Simulation summary

| Crystal | Symmetry | System | Theory | Mean oxygen-17 NMR chemical shift [ppm] | max. shielding tensor span Ω(¹⁷O) [ppm] |
|---|---|---|---|---|---|
| YBiO4 | P2/c | element: O | GIPAW in r²SCAN-L, on the structure from r²SCAN | 474 | 408 |